First-principles data

Formula & Space group & Theory & Result \\
\hline
rhombohedral intermetallic MgAg$_6$Zn$_{12}$ & R$\bar{3}$m & DFT (r2SCAN) & imaginary part of the interband dielectric function at 0.5 eV 73; imaginary part of the interband dielectric function at 0.75 eV 49; imaginary part of the interband dielectric function at 1 eV 36; imaginary part of the interband dielectric function at 1.25 eV 32; imaginary part of the interband dielectric function at 1.5 eV 40; imaginary part of the interband dielectric function at 2 eV 33 \\
CaAg4In & F-43m & DFT (r2SCAN) & imaginary part of the interband dielectric function at 3 eV 6.5; imaginary part of the interband dielectric function at 5 eV 2.3 \\
tetragonal intermetallic Y$_4$Ni$_3$Bi$_8$ & P$\bar{4}$m2 & r2SCAN+rVV10 & imaginary part of the interband dielectric function at 0.5 eV 101; imaginary part of the interband dielectric function at 0.75 eV 47; imaginary part of the interband dielectric function at 1 eV 29; imaginary part of the interband dielectric function at 1.25 eV 18; imaginary part of the interband dielectric function at 1.5 eV 11; imaginary part of the interband dielectric function at 2 eV 11 \\
SrPdAg4 & P-6m2 & DFT (r2SCAN) & imaginary part of the interband dielectric function at 3 eV 6.5; imaginary part of the interband dielectric function at 5 eV 3.7 \\
tetragonal intermetallic Ti$_2$Ta$_2$Rh & I4/mmm & DFT (r2SCAN) & imaginary part of the interband dielectric function at 0.5 eV 69; imaginary part of the interband dielectric function at 0.75 eV 73; imaginary part of the interband dielectric function at 1 eV 48; imaginary part of the interband dielectric function at 1.25 eV 44; imaginary part of the interband dielectric function at 1.5 eV 33; imaginary part of the interband dielectric function at 2 eV 20 \\
rhombohedral intermetallic MgCo$_2$Sn$_4$ & R$\bar{3}$m & DFT (r2SCAN) & imaginary part of the interband dielectric function at 0.5 eV 50; imaginary part of the interband dielectric function at 0.75 eV 43; imaginary part of the interband dielectric function at 1 eV 25; imaginary part of the interband dielectric function at 1.25 eV 21; imaginary part of the interband dielectric function at 1.5 eV 19; imaginary part of the interband dielectric function at 2 eV 14 \\
orthorhombic intermetallic Mg$_5$Pd$_6$Cu & Immm & DFT (r2SCAN) & imaginary part of the interband dielectric function at 0.5 eV 46; imaginary part of the interband dielectric function at 0.75 eV 27; imaginary part of the interband dielectric function at 1 eV 17; imaginary part of the interband dielectric function at 1.25 eV 12; imaginary part of the interband dielectric function at 1.5 eV 12; imaginary part of the interband dielectric function at 2 eV 11 \\
orthorhombic intermetallic Ca$_2$Cu$_4$In$_3$ & Cmce & DFT (r2SCAN) & imaginary part of the interband dielectric function at 0.5 eV 98; imaginary part of the interband dielectric function at 0.75 eV 55; imaginary part of the interband dielectric function at 1 eV 41; imaginary part of the interband dielectric function at 1.25 eV 29; imaginary part of the interband dielectric function at 1.5 eV 23; imaginary part of the interband dielectric function at 2 eV 12 \\